formula  space group  case  theory  remark  result
Na3Fe5O9  P21  -  r2SCAN+U  -  density 3.43 g cm⁻³; formation energy with respect to competing phases 50 meV per atom
huntite-type holmium aluminum borate  -  -  GGA-PBE  -  density 4.33 g cm⁻³; formation energy with respect to competing phases 2 meV per atom
LaBeB  P63/mmc  -  r²SCAN  -  shear modulus 15.9 GPa; modulus of elasticity 44.9 GPa
NbRe2B6  Cmcm  -  r²SCAN  -  shear modulus 259.9 GPa; modulus of elasticity 612 GPa
Sr2MgMnO5  Amm2  -  r2SCAN+U  -  magnetic moment 0.00 μ_B/atom
CsFe(SO4)2  P-3m1  -  r2SCAN+U  -  heat of formation -1.77 eV atom⁻¹
lead sulfate  Cmcm  -  GGA-PBE  -  magnetic moment 0.00 μ_B/atom
LuPt3B  P4mm  -  r²SCAN  -  density 16.53 g cm⁻³; E_coh 6.49 eV atom⁻¹; DOS at the Fermi level 0.16 per eV per atom
Mn5Ge3B  P63/mcm  -  r²SCAN  -  density 7.49 g cm⁻³; formation energy with respect to competing phases 60 meV per atom; E_coh 3.96 eV atom⁻¹; DOS at the Fermi level 0.34 per eV per atom
Ta6V2O11  P-3m1  -  GGA-PBE  -  maximum on-site magnetic moment 1.35 Bohr magnetons; μ_0M 0.00 T; energetic preference for ferromagnetism over the lowest-lying alternative ordering -10 meV per magnetic atom
La3Mg  P4/mmm  -  GGA-PBE  -  mean atomic volume 34.2 Å³/atom
Sr2Pm4H2O7  C2/m  -  HSE  4f levels left out  calculated smallest direct gap 4.41 eV
zircon-type thorium germanate  -  no spin  GGA-PBE  -  heat of formation -2.77 eV atom⁻¹
YPt2Si2  P4/nmm  -  GGA-PBE  -  bulk modulus 154 GPa
Ni2FeCl7  C2/m  -  r2SCAN+rVV10  -  mean atomic volume 20.9 Å³/atom
CeCu2Ge2  I4/mmm  -  GGA-PBE  -  magnetic moment 0.00 μ_B/atom